Simulation summary

## Ba4Te3Se (Pmmm), T = 300 K
r²SCAN+rVV10 results
cubic-to-harmonic force ratio in percent at classical thermal displacements: 20
percentage contribution of four-phonon processes to the scattering of heat-carrying phonons: 17
percentage contribution of tunneling to thermal conductivity: 4

## Ba3Nb2VO9 (P-3m1)
r²SCAN+U results
rms vibrational amplitude of barium along a single axis at T = 0 K: 0.035 Å
rms vibrational amplitude of niobium along a single axis at T = 0 K: 0.030 Å
rms vibrational amplitude of vanadium along a single axis at T = 0 K: 0.037 Å
rms vibrational amplitude of oxygen along a single axis at T = 0 K: 0.057 Å

## Mg2Cd2TeSe3 (C2), conduction electrons
r²SCAN with spin–orbit coupling results
thermopower S with 1e+18 carriers/cm³ at 900 K: -418 μV/K
thermopower S with 1e+19 carriers/cm³ at 900 K: -228 μV/K
thermopower S with 1e+20 carriers/cm³ at 900 K: -83 μV/K

## BaAg2Hg2O4 (P4/nbm)
DFT-r2SCAN results
energy above the hull (EAH): 0.0 meV/atom
cohesive energy: 3.18 eV atom⁻¹
mass density: 8.24 g/cm³
ΔH_f (incl. SOC): -0.959 eV atom⁻¹

## B (Pnnm), at 300 K
DFT-r2SCAN results
cubic-to-harmonic force ratio in percent at classical thermal displacements: 13
percentage contribution of four-phonon processes to the scattering of heat-carrying phonons: 11
percentage contribution of tunneling to thermal conductivity: 1

## Pb2CrO5 (C2/m)
DFT-r2SCAN results
frequency of the most intense IR-active phonon: 877 1/cm
I_IR of the strongest band: 1282 km/mol
summed IR intensity ΣI_IR: 6367 km/mol
wavenumber of the highest-lying longitudinal polar phonon: 956 1/cm

## SrMoF7 (P21)
r²SCAN+U results
maximum phonon frequency: 676 1/cm
highest LO phonon frequency at Γ: 676 1/cm
⟨ω_ph⟩: 288 1/cm
equivalent Debye temperature for the first phonon frequency moment: 552 K
widest phononic band gap: 25 1/cm
zero-point energy (ZPE): 53.5 meV/atom

## Ni(VO)2(PO4)2·4H2O (I4/m)
r²SCAN+U results
maximum phonon frequency: 3613 1/cm
highest LO phonon frequency at Γ: 3613 1/cm
⟨ω_ph⟩: 838 1/cm
equivalent Debye temperature for the first phonon frequency moment: 1609 K
widest phononic band gap: 1829 1/cm
zero-point energy (ZPE): 155.9 meV/atom

## half-Heusler YNiSb, T = 600 K
DFT-r2SCAN results
cubic-to-harmonic force ratio in percent at classical thermal displacements: 20
percentage contribution of four-phonon processes to the scattering of heat-carrying phonons: 19
percentage contribution of tunneling to thermal conductivity: 3

## MgCuAs (P4/nmm), conduction electrons
HSE06 with spin–orbit coupling results
(PF/τ)_max (300 K): 6.2 ×10¹⁰ W/(m K² s)
(PF/τ)_max (600 K): 20 ×10¹⁰ W/(m K² s)
(PF/τ)_max (900 K): 45 ×10¹⁰ W/(m K² s)

## PuBr3-type NdBr3
r²SCAN+rVV10 results
remark: without LO-TO splitting
highest Γ-point phonon frequency: 172 1/cm

## Sr2SnMoO6 (P21/c)
r²SCAN+U and HSE06 results
ion-clamped dielectric constant: 4.35
ionic contribution to the dielectric constant: 14.3
index of refraction: 2.09
birefringence δ: 0.060
normal-incidence reflectance below the band gap: 0.124
clamped-ion polarisability: 16.5 Å³ per formula unit